Computed values

| Formula | Space group | System | Theory | Result |
|---|---|---|---|---|
| zincblende SiGe(110) surface | - | 3.9 Å layer with hydrogen surface passivation | DFT-LDA | electron affinity 3.02 eV |
| monoclinic GeSi5N8 | #6 | neutral vacant N site (site 8 of 8), supercell size: 28 atoms | RPBE+D3 | calculated widest gap near the Fermi level 1.200 eV; calculated gap between filled and empty levels 0.000 eV |
| tetragonal BaIr2P2 | #139 | Rb-on-Ba substitution, 1 out of 5 | DFT (PBEsol) | substitution energy 1.42 eV |
| Bi | - | (0001) film, about 8 Å thick, with In for the outermost Bi | DFT-LDA | density of states within about 0.2 eV of the Fermi level 0.412 states/eV per atom |